DFT results

At the DFT-r2SCAN level, MnFe4Ga in P3m1 shows a density of 8.00 g/cm3, an energy relative to the most stable decomposition products of 111 meV atom⁻¹, a cohesive energy (E_coh) of 4.11 eV per atom and a N(E_F) of 0.50 per eV per atom.
According to DFT-r2SCAN, orthorhombic Sc2ZrCo in Pnma, no. 62 has a density of 4.94 g/cm3, an energy relative to the most stable decomposition products of 49 meV atom⁻¹, a cohesive energy (E_coh) of 4.74 eV per atom and a N(E_F) of 1.02 per eV per atom.
At the r2SCAN+rVV10 level, tetragonal ordered PdSe0.5S0.5 in P-4m2, no. 115 shows a density of 6.72 g/cm3, an energy relative to the most stable decomposition products of 53 meV atom⁻¹, a cohesive energy (E_coh) of 4.04 eV per atom and a N(E_F) of 0.15 per eV per atom.
At the DFT-r2SCAN level, tetragonal TcCo2Ga4 in P4/mmm, no. 123 shows a density of 8.60 g/cm3, an energy relative to the most stable decomposition products of 46 meV atom⁻¹, a cohesive energy (E_coh) of 4.04 eV per atom and a N(E_F) of 0.51 per eV per atom.
At the DFT-r2SCAN level, hexagonal MnPtGa shows a density of 11.75 g/cm3, an energy relative to the most stable decomposition products of -38 meV atom⁻¹, a cohesive energy (E_coh) of 4.57 eV per atom and a N(E_F) of 0.30 per eV per atom.
According to DFT-r2SCAN, rhombohedral Mg3Ge9B36C in R3m, no. 160 has a density of 3.76 g/cm3, an energy relative to the most stable decomposition products of 24 meV atom⁻¹ and a cohesive energy (E_coh) of 5.61 eV per atom.
According to r2SCAN+rVV10, triclinic CaGe2O5 in P-1, no. 2 has a density of 4.90 g/cm3, an energy relative to the most stable decomposition products of 7 meV atom⁻¹ and a cohesive energy (E_coh) of 5.42 eV per atom. Measurements on CaGe2O5 (phase not stated) find a density of 4.86 g/cm³.
At the DFT-HSE06 level, rhombohedral KSmS2 in R-3m, no. 166 shows a density of 3.89 g/cm3 and an energy relative to the most stable decomposition products of -185 meV atom⁻¹.
According to DFT-r2SCAN, sillenite-type Bi12GeO20 has a density of 9.10 g/cm3, an energy relative to the most stable decomposition products of -19 meV atom⁻¹ and a cohesive energy (E_coh) of 4.03 eV per atom. As measured, it has a density of 9.2 g/cm³ (cubic, X-ray density).
According to DFT-r2SCAN, tetragonal Lu2PtN2 in I4/mmm, no. 139 has a density of 13.63 g/cm3, an energy relative to the most stable decomposition products of 25 meV atom⁻¹, a cohesive energy (E_coh) of 6.44 eV per atom and a N(E_F) of 0.10 per eV per atom.
According to DFT-r2SCAN, trigonal Sr4V2O9 in P-3c1, no. 165 has a density of 4.66 g/cm3, an energy relative to the most stable decomposition products of 233 meV atom⁻¹ and a cohesive energy (E_coh) of 5.68 eV per atom.
At the r2SCAN+rVV10 level, MgHgSn2P4 in I-4 shows a density of 4.88 g/cm3, an energy relative to the most stable decomposition products of 43 meV atom⁻¹ and a cohesive energy (E_coh) of 3.16 eV per atom.